First-principles data

[r²SCAN] rhombohedral Ca1 Ga1 in R-3m, rhombohedral: mean atomic volume = 29.5 Å³ per atom
[r2SCAN+rVV10] YTiSi in P4/nmm, no spin: mean atomic volume = 20.4 Å³ per atom